Computed values

Task: estimate the r2SCAN+rVV10 result for α-hexaboron monoxide.
Answer: Wulff shape elongation 1.063, flatness of the crystal's equilibrium form 1, proportion of the equilibrium particle surface occupied by the dominant facet type 41 %, Wulff-averaged surface energy 3.17 J/m2, 5 nm particle formation energy -0.573 eV/atom and particle sphericity from the Wulff construction 0.94

Q: What does r²SCAN give for Bi2CaO6 (P-31m, #162)?
A: The Wulff shape elongation is 1, the flatness of the crystal's equilibrium form is 1.07, the proportion of the equilibrium particle surface occupied by the dominant facet type is 35 %, the Wulff-averaged surface energy is 0.79 J/m2, the 5 nm particle formation energy is -1.386 eV/atom and the particle sphericity from the Wulff construction is 0.96.

Task: estimate the r2SCAN+rVV10 result for Ir2La6O (P21/c, #14).
Answer: Wulff shape elongation 1.05, flatness of the crystal's equilibrium form 1.079, proportion of the equilibrium particle surface occupied by the dominant facet type 16 %, Wulff-averaged surface energy 1.00 J/m2, 5 nm particle formation energy -0.902 eV/atom and particle sphericity from the Wulff construction 0.96

Task: estimate the r²SCAN result for InNiO3 (Pnma, #62).
Answer: Wulff shape elongation 1.01, flatness of the crystal's equilibrium form 1.16, Wulff-averaged surface energy 1.331 J/m2, 5 nm particle formation energy -1.305 eV/atom and particle sphericity from the Wulff construction 0.92

Q: What does r2SCAN+rVV10 give for BiPdCa (Pnma, #62)?
A: The Wulff shape elongation is 1.04, the flatness of the crystal's equilibrium form is 1.16, the proportion of the equilibrium particle surface occupied by the dominant facet type is 30 %, the Wulff-averaged surface energy is 0.902 J/m2, the 5 nm particle formation energy is -0.653 eV/atom and the particle sphericity from the Wulff construction is 0.95.

Q: What does r²SCAN give for Fe2Co3Al (Cmmm)?
A: The Wulff shape elongation is 1.01, the flatness of the crystal's equilibrium form is 1.05, the Wulff-averaged surface energy is 2.64 J/m2, the 5 nm particle formation energy is -0.082 eV/atom and the particle sphericity from the Wulff construction is 0.94.

Q: What does r²SCAN give for RhLi (Pm-3m, #221) (remark: with most of the surface rearranged)?
A: The Wulff shape elongation is 1, the flatness of the crystal's equilibrium form is 1, the proportion of the equilibrium particle surface occupied by the dominant facet type is 93 %, the Wulff-averaged surface energy is 0.98 J/m2, the 5 nm particle formation energy is 0.163 eV/atom and the particle sphericity from the Wulff construction is 0.96.

Q: What does r2SCAN+rVV10 give for Nb5S8 (C2/m, #12)?
A: The Wulff shape elongation is 1.03, the flatness of the crystal's equilibrium form is 5.46, the proportion of the equilibrium particle surface occupied by the dominant facet type is 73 %, the Wulff-averaged surface energy is 0.52 J/m2, the 5 nm particle formation energy is -1.184 eV/atom and the particle sphericity from the Wulff construction is 0.58.

Task: estimate the r²SCAN result for Ta2Ti2C3 (C2/m, #12).
Answer: Wulff shape elongation 1.02, flatness of the crystal's equilibrium form 1.05, proportion of the equilibrium particle surface occupied by the dominant facet type 63.6 %, Wulff-averaged surface energy 2.20 J/m2, 5 nm particle formation energy -0.637 eV/atom and particle sphericity from the Wulff construction 0.83

Task: estimate the r2SCAN+rVV10 result for BaIn (Cmcm).
Answer: Wulff shape elongation 1.04, flatness of the crystal's equilibrium form 1.234, proportion of the equilibrium particle surface occupied by the dominant facet type 24 %, Wulff-averaged surface energy 0.62 J/m2, 5 nm particle formation energy -0.419 eV/atom and particle sphericity from the Wulff construction 0.93

Q: What does r²SCAN give for ScSiO (P4/nmm, #129)?
A: The Wulff shape elongation is 1.1, the flatness of the crystal's equilibrium form is 1, the Wulff-averaged surface energy is 0.97 J/m2, the 5 nm particle formation energy is -2.077 eV/atom, the particle sphericity from the Wulff construction is 0.90 and the area fraction of {001} facets in the Wulff shape is 0.0 %.

Task: estimate the r²SCAN result for NiLi3Sb4O12 (P1, #1) (remark: with most of the surface rearranged).
Answer: Wulff shape elongation 1.21, flatness of the crystal's equilibrium form 1.4, proportion of the equilibrium particle surface occupied by the dominant facet type 33 %, Wulff-averaged surface energy 0.667 J/m2, 5 nm particle formation energy -1.607 eV/atom and particle sphericity from the Wulff construction 0.87

Q: What does r²SCAN give for Cr2CeB6 (Immm, #71)?
A: The Wulff shape elongation is 1.17, the flatness of the crystal's equilibrium form is 1.112, the proportion of the equilibrium particle surface occupied by the dominant facet type is 44 %, the Wulff-averaged surface energy is 2.66 J/m2, the 5 nm particle formation energy is -0.388 eV/atom and the particle sphericity from the Wulff construction is 0.94.

Task: estimate the r2SCAN+rVV10 result for SrAs2P (C2/m).
Answer: Wulff shape elongation 1.07, flatness of the crystal's equilibrium form 1.206, proportion of the equilibrium particle surface occupied by the dominant facet type 38 %, Wulff-averaged surface energy 0.69 J/m2, 5 nm particle formation energy -0.617 eV/atom and particle sphericity from the Wulff construction 0.91

Q: What does r²SCAN give for Nb2Ba3S7 (I4/mmm, #139)?
A: The Wulff shape elongation is 1, the flatness of the crystal's equilibrium form is 1.23, the proportion of the equilibrium particle surface occupied by the dominant facet type is 46 %, the Wulff-averaged surface energy is 0.45 J/m2, the 5 nm particle formation energy is -1.746 eV/atom and the particle sphericity from the Wulff construction is 0.87.

Q: What does r²SCAN give for MoNbO4 (Cmmm, #65)?
A: The Wulff shape elongation is 1.14, the flatness of the crystal's equilibrium form is 1.33, the proportion of the equilibrium particle surface occupied by the dominant facet type is 27 %, the Wulff-averaged surface energy is 1.229 J/m2 and the 5 nm particle formation energy is -2.300 eV/atom.

Task: estimate the r²SCAN result for η-Fe5Si3.
Answer: Wulff shape elongation 1, flatness of the crystal's equilibrium form 1.2, proportion of the equilibrium particle surface occupied by the dominant facet type 37 %, Wulff-averaged surface energy 1.96 J/m2, 5 nm particle formation energy -0.065 eV/atom and particle sphericity from the Wulff construction 0.96

Task: estimate the r²SCAN result for BiPt2La2 (P4/mbm, #127).
Answer: Wulff shape elongation 1, flatness of the crystal's equilibrium form 1.18, proportion of the equilibrium particle surface occupied by the dominant facet type 37 %, Wulff-averaged surface energy 0.832 J/m2, 5 nm particle formation energy -1.023 eV/atom and particle sphericity from the Wulff construction 0.94

Q: What does r2SCAN+rVV10 give for VTi4SiSb2 (I4/mcm, #140)?
A: The Wulff shape elongation is 1, the flatness of the crystal's equilibrium form is 1, the proportion of the equilibrium particle surface occupied by the dominant facet type is 29 %, the Wulff-averaged surface energy is 1.849 J/m2, the 5 nm particle formation energy is -0.438 eV/atom and the particle sphericity from the Wulff construction is 0.97.

Q: What does r2SCAN+rVV10 give for PbSe3 (P21/m, #11)?
A: The Wulff shape elongation is 1.73, the flatness of the crystal's equilibrium form is 1.17, the proportion of the equilibrium particle surface occupied by the dominant facet type is 18 %, the Wulff-averaged surface energy is 0.29 J/m2, the 5 nm particle formation energy is -0.171 eV/atom and the particle sphericity from the Wulff construction is 0.89.

Q: What does r²SCAN give for La2SiO5 (P21/c)?
A: The Wulff shape elongation is 1.1, the flatness of the crystal's equilibrium form is 1.12, the proportion of the equilibrium particle surface occupied by the dominant facet type is 25 %, the Wulff-averaged surface energy is 0.911 J/m2, the 5 nm particle formation energy is -3.494 eV/atom and the particle sphericity from the Wulff construction is 0.91.

Task: estimate the r2SCAN+rVV10 result for In3Se4 (R-3m).
Answer: Wulff shape elongation 1, flatness of the crystal's equilibrium form 3.028, proportion of the equilibrium particle surface occupied by the dominant facet type 61 %, Wulff-averaged surface energy 0.28 J/m2, 5 nm particle formation energy -0.586 eV/atom and particle sphericity from the Wulff construction 0.73

Q: What does r2SCAN+rVV10 give for Sn3Au2 (P63/mmc, #194)?
A: The Wulff shape elongation is 1.11, the flatness of the crystal's equilibrium form is 1, the Wulff-averaged surface energy is 0.701 J/m2, the 5 nm particle formation energy is 0.037 eV/atom and the particle sphericity from the Wulff construction is 0.97.

Task: estimate the r2SCAN+rVV10 result for Ti3N2 (R-3c).
Answer: Wulff shape elongation 1.09, flatness of the crystal's equilibrium form 1, Wulff-averaged surface energy 2.602 J/m2, 5 nm particle formation energy -1.456 eV/atom and particle sphericity from the Wulff construction 0.95

Task: estimate the r²SCAN result for Sc2GeO5 (C2/c, #15).
Answer: Wulff shape elongation 1.07, flatness of the crystal's equilibrium form 1.085, proportion of the equilibrium particle surface occupied by the dominant facet type 30 %, Wulff-averaged surface energy 1.21 J/m2, 5 nm particle formation energy -2.994 eV/atom and particle sphericity from the Wulff construction 0.92

Q: What does r2SCAN+rVV10 give for MoHfSi (Pnma, #62)?
A: The Wulff shape elongation is 1.02, the flatness of the crystal's equilibrium form is 1.012, the proportion of the equilibrium particle surface occupied by the dominant facet type is 35 %, the Wulff-averaged surface energy is 2.74 J/m2, the 5 nm particle formation energy is -0.399 eV/atom and the particle sphericity from the Wulff construction is 0.95.

Q: What does r2SCAN+rVV10 give for gamma-magnesium orthogermanate (remark: with most of the surface rearranged)?
A: The Wulff shape elongation is 1, the flatness of the crystal's equilibrium form is 1, the proportion of the equilibrium particle surface occupied by the dominant facet type is 43 %, the Wulff-averaged surface energy is 2.039 J/m2, the 5 nm particle formation energy is -2.468 eV/atom and the particle sphericity from the Wulff construction is 0.96.

Task: estimate the r2SCAN+rVV10 result for Hg7Pt2Rb3 (I4/mmm, #139).
Answer: Wulff shape elongation 1, flatness of the crystal's equilibrium form 1.948, proportion of the equilibrium particle surface occupied by the dominant facet type 48 %, Wulff-averaged surface energy 0.38 J/m2, 5 nm particle formation energy -0.131 eV/atom and particle sphericity from the Wulff construction 0.84

Task: estimate the r2SCAN+rVV10 result for ZrHf4N4 (I4/m, #87).
Answer: Wulff shape elongation 1, flatness of the crystal's equilibrium form 1.007, proportion of the equilibrium particle surface occupied by the dominant facet type 61 %, Wulff-averaged surface energy 2.04 J/m2, 5 nm particle formation energy -1.566 eV/atom and particle sphericity from the Wulff construction 0.84

Task: estimate the r²SCAN result for D022-Ga3Ti (I4/mmm, #139).
Answer: Wulff shape elongation 1.09, flatness of the crystal's equilibrium form 1, proportion of the equilibrium particle surface occupied by the dominant facet type 35 %, Wulff-averaged surface energy 1.41 J/m2, 5 nm particle formation energy -0.228 eV/atom and particle sphericity from the Wulff construction 0.96

Q: What does r2SCAN+rVV10 give for SnAg5Mg2 (Pbam, #55)?
A: The Wulff shape elongation is 1.02, the flatness of the crystal's equilibrium form is 1, the proportion of the equilibrium particle surface occupied by the dominant facet type is 31 %, the Wulff-averaged surface energy is 0.995 J/m2, the 5 nm particle formation energy is 0.043 eV/atom and the particle sphericity from the Wulff construction is 0.93.

Task: estimate the r²SCAN result for CoFe6Si (P4/mmm, #123).
Answer: Wulff shape elongation 1, flatness of the crystal's equilibrium form 1.02, Wulff-averaged surface energy 2.44 J/m2, 5 nm particle formation energy 0.065 eV/atom and particle sphericity from the Wulff construction 0.97